When vacancy-ordered double perovskite Rb2HfCl6 (Fm-3m, #225) is calculated with HSE06, the calculated max. energy gap near E_F is 5.478 eV and the calculated ε(lowest unoccupied) − ε(highest occupied) is 5.478 eV.

We ran HSE06+D3(BJ) on BSF (Amm2, #38) and found that its calculated max. energy gap near E_F is 3.673 eV and its calculated ε(lowest unoccupied) − ε(highest occupied) is 3.673 eV.

We ran HISS on CsCu3O2 (P-3m1, #164) and found that its calculated max. energy gap near E_F is 3.376 eV and its calculated ε(lowest unoccupied) − ε(highest occupied) is 3.376 eV.

We ran mBEEF on SrIn2SnO6 (R3, #146) and found that its calculated max. energy gap near E_F is 2.104 eV and its calculated ε(lowest unoccupied) − ε(highest occupied) is 2.104 eV.

We ran HSE06 on Ga substituting for C in Sc2C3N6 (R-3c) (1 in 12) and found that its calculated max. energy gap near E_F is 3.505 eV, its calculated ε(lowest unoccupied) − ε(highest occupied) is 0.784 eV, its net spin magnetization integrated over the cell is 1 μB and its largest on-site spin moment is 0.341 μB.

We ran DD-r²SCANH on Ga substituting for In in InS (Pnnm) (1 in 16) and found that its calculated max. energy gap near E_F is 2.509 eV and its calculated ε(lowest unoccupied) − ε(highest occupied) is 2.509 eV. As measured, undoped InS (orthorhombic, Pnnm) has a band gap of 2.07 eV (4.2 K).

When GeSi4 (I-4m2, #119) is calculated with BEEF-vdW, the calculated max. energy gap near E_F is 0.699 eV and the calculated ε(lowest unoccupied) − ε(highest occupied) is 0.699 eV. In the lab, Si0.8Ge0.2 (alloy, amorphous) shows an optical gap of 1.62 eV (film, hydrogenated (a-Si1-xGex:H), glow discharge).

We ran HSE06 on a neutral missing Sn atom (v_Sn) (3-fold site) in KNaSn2Cl6 (R3, #146) (30-atom cell) and found that its calculated max. energy gap near E_F is 2.922 eV and its calculated ε(lowest unoccupied) − ε(highest occupied) is 2.922 eV.

When Li2SO4 (Cmcm) is calculated with PBEsol, the calculated max. energy gap near E_F is 6.133 eV and the calculated ε(lowest unoccupied) − ε(highest occupied) is 6.133 eV.

We ran LDA on Li substituting for Zn in Mg2ZnO3 (P42/mmc) (1 in 4) and found that its calculated max. energy gap near E_F is 2.376 eV and its calculated ε(lowest unoccupied) − ε(highest occupied) is 0.000 eV.

When Te substituting for S (site 1 of 5) in Sn3PtS5Se3 (Pm) (1 in 10) is calculated with HSE06+D3(BJ), the calculated max. energy gap near E_F is 1.282 eV and the calculated ε(lowest unoccupied) − ε(highest occupied) is 1.282 eV.

When Bi replacing Sn (Bi_Sn) in Rb2Sn2O3 (R-3m, #166) (12.5% Bi) is calculated with B3LYP, the calculated max. energy gap near E_F is 1.262 eV and the calculated ε(lowest unoccupied) − ε(highest occupied) is 0.000 eV.

When LiGaI4 (I-4, #82) is calculated with HSE06, the calculated max. energy gap near E_F is 3.832 eV and the calculated ε(lowest unoccupied) − ε(highest occupied) is 3.832 eV.

We ran HSE06 on chalcopyrite CuGaSe2 and found that its calculated max. energy gap near E_F is 1.392 eV and its calculated ε(lowest unoccupied) − ε(highest occupied) is 1.392 eV. In experiments on it, the band gap is 1.68 eV (chalcopyrite).

When Ba substituting for Cs in Cs2AsBr5 (I4mm) (1 in 8) is calculated with HSE06 (remark: doubtful: a missing or small moment may come from starting with too little spin, or none), the calculated max. energy gap near E_F is 3.131 eV and the calculated ε(lowest unoccupied) − ε(highest occupied) is 0.000 eV.

When a neutral P-on-As antisite in Ba3As2P (P-62m) (36-atom cell) is calculated with HSE06, the calculated max. energy gap near E_F is 1.008 eV and the calculated ε(lowest unoccupied) − ε(highest occupied) is 1.008 eV.